formula & symmetry & experiment & functional & result \\
\hline
sodium persulfate & P-1 & - & r²SCAN & electronic permittivity 2.27; lowest optical vibration 47 cm⁻¹; highest vibration at Γ, with the longitudinal shift 1353 cm⁻¹; polar coupling factor 1/ε∞ − 1/ε0 0.240 \\
sodium tin phosphide (NaSnP) & R3m & - & r²SCAN & electronic permittivity 8.99 \\
RbCl & Pm-3m & RbCl (Fm-3m): electronic permittivity 2.2 (low temperature) & r²SCAN & electronic permittivity 2.58 \\
Ca2ScSbO6 & R3 & - & r²SCAN & electronic permittivity 3.85; lowest optical vibration at Γ 116 cm⁻¹; highest vibration at Γ, with the longitudinal shift 766 cm⁻¹; mean frequency of the polar vibrations 163 cm⁻¹ \\
antimony selenoiodide & Pnma & - & r²SCAN & electronic permittivity 9.77 \\
bismuth tin telluride (Bi2SnTe4) & R-3m & - & r²SCAN & electronic permittivity 29.45 \\
sodium titanium tungsten oxide (Na2TiWO6) & P31c & - & HSE & electronic permittivity 3.65; lowest optical vibration at Γ 42 cm⁻¹; highest vibration at Γ, with the longitudinal shift 840 cm⁻¹ \\
lithium lead fluoride (Li2PbF4) & I422 & - & r²SCAN & electronic permittivity 2.70; lowest optical vibration -42 cm⁻¹; highest vibration at Γ, with the longitudinal shift 636 cm⁻¹ \\
Na4Nb3SbO12 & R3c & - & r²SCAN & electronic permittivity 4.61; lowest optical vibration at Γ 84 cm⁻¹; highest vibration at Γ, with the longitudinal shift 920 cm⁻¹; mean frequency of the polar vibrations 140 cm⁻¹ \\
calcium tantalum nitride (CaTa2N4) & Pnma & - & r²SCAN & electronic permittivity 9.52; lowest optical vibration at Γ -50 cm⁻¹; highest vibration at Γ, with the longitudinal shift 799 cm⁻¹ \\
neodymium gallium oxide (Nd3GaO6) & Cmc21 & - & r²SCAN & electronic permittivity 4.00; lowest optical vibration at Γ 70 cm⁻¹; highest vibration at Γ, with the longitudinal shift 658 cm⁻¹; mean frequency of the polar vibrations 222 cm⁻¹ \\
Ac2O2(CN2) & P-3m1 & - & r²SCAN & electronic permittivity 3.71 \\